Within DFT (r2SCAN), AgSbTeO2F6 [P21/c, no. 14] is found to have a magnetic moment of 0.00 μB per atom.